DFT results

| crystal | symmetry | theory | frequency shift per unit pressure of the highest Gamma-point phonon [cm⁻¹ per GPa] | Grüneisen parameter γ of the highest Γ-point mode | pressure derivative of the highest Raman-active phonon frequency [cm⁻¹ per GPa] | lowest mode Grüneisen parameter among Γ-point phonons above 50 cm⁻¹ | bulk modulus from hydrostatic compression [GPa] | maximum phonon frequency ω_max at the Gamma point (no NAC) [cm^-1] |
|---|---|---|---|---|---|---|---|---|
| Tm15H4O15F11 | P3m1 | r²SCAN | 15.73 | 1.91 | 15.73 | 0.63 | 151 | 1243 |